Computed values

With r2SCAN+rVV10, we obtain for the reaction O-SiCl3* + H2O → O-SiCl2(OH)* + HCl (co-reactant's ligand exchange; following O-H* + SiCl4 → O-SiCl3* + HCl; the grafted Si is bonded to one O of the surface) on OH-terminated amorphous SiO2 (4.1 OH/nm²) (1.45 nm² cell) (remark: one patch of a glass that a learned potential made) a lower-bound estimate of the transition structure's imaginary frequency of 107 1/cm.